Computed values

Task: estimate the r2SCANh result for Cl1 N47 W24 in C2.
Answer: theoretical fundamental gap including spin–orbit effects 0.89 eV, ρ 5.84 g/cm3 and energy relative to the most stable decomposition products 220 meV/atom

Q: What does HSEsol give for Cd5 Mg18 Sn1 Te24 in P2?
A: The theoretical fundamental gap including spin–orbit effects is 1.56 eV, the ρ is 4.30 g/cm3 and the energy relative to the most stable decomposition products is 24 meV/atom.